Simulation summary

Crystal & Symmetry & Functional & Remark & Result \\
\hline
TiI2Cl & Cmcm & r2SCAN+U+rVV10 & - & electron m* (∥ a) 2.5 m0; electron effective mass me* along the b direction 4.5 m0; c-axis electron effective mass 4.9 m0 \\
BaSrBiInO6 & P42/nnm & r2SCAN & - & electron DOS effective mass 0.34 m0; 300 K effective density of conduction-band states NC 4.9e+18 per cm³; splitting between the lowest and second-lowest conduction bands 2.33 eV; mh* 1.9 m0; m*_DOS,h 3.1 m0; NV (300 K) 1.4e+20 per cm³ \\
trigonal Al3HfMn8 & No. 156 & r2SCAN & - & Mn–Mn nearest-neighbor distance 2.41 angstrom; distance between the nearest manganese and aluminum atoms 2.81 angstrom; distance between the nearest hafnium and aluminum atoms 2.85 angstrom; Al–Al nearest-neighbor distance 2.90 angstrom \\
triclinic C9H8CuN4O3 & No. 2 & r2SCAN+rVV10 shifted to the HSE06 gap & - & real part of the refractive index at 589 nm with the electric field 32° off the b axis 1.54; n(589 nm) at 17° from the a axis 1.73; 589 nm refractive index for polarization 46° off the c-axis 2.05 \\
rhombohedral As2Li3Rb3 & No. 166 & r2SCAN+rVV10 & - & electron band mass 0.22 m0 \\
cubic Fe3Sn7 & No. 229 & r2SCAN & - & mean Bader effective charge QB of Fe -0.08 e; mean Bader effective charge QB of Sn 0.04 e \\
rhombohedral Na3Nd3Se8Zr & No. 166 & r2SCAN+rVV10 shifted to the HSE06 gap & 4f levels left out & computed onset–gap separation (E_onset − E_gap) 0.29 eV; direct-transition absorption onset at α = 10 × 10⁴ cm⁻¹ 2.97 eV; direct absorption coefficient at 589 nm 0.00 per μm; photovoltaic efficiency limit of a 0.5 μm film from direct optical transitions 13.0 % \\
Sr3In2Ge3O12 & Ia-3d & r2SCAN & - & electron band mass 0.34 m0 \\